Computed values

TM predicts that Y3GeC in Pm-3m has a cell volume per atom of 21.9 Å³ per atom. r²SCAN predicts that Sr2UMgO6 in Fm-3m has a cell volume per atom of 13.9 Å³ per atom.